{"formula": "monoclinic NbSn2Se3S3", "sg": "Cm, #8", "xc": "DFT-LDA", "remark": "doubtful: it includes the strain energy of another functional's geometry", "mixing enthalpy with respect to C2/m NbSn2S6 and C2/m NbSn2Se6 [meV per atom]": -8.705}